DFT results

Compound & Space group & Theory & K$_0$ [GPa] \\
\hline
MgLa$_2$FeSe$_5$S & P1, no. 1 & MACE-MPA-0 (machine-learned potential) & 39 \\